We ran TASK on r²SCAN+rVV10 geometries on a shorted capacitor of wurtzite Al0.67Sc0.33N (0001) between Mo(110) electrodes (8 cation planes thick, ordered alloy with zigzag chains of the rarer cation, bcc Mo strained to fit the film, abrupt single-domain model, with 1/3 N removed for each outermost cation at its top interface, at the top electrode) (remark: the same calculation in r2SCAN+rVV10 missed its lab check; includes any change in the interface's bonding) and found that its ΔΦ_B for electrons (P away from electrode − P toward electrode) is -0.22 eV.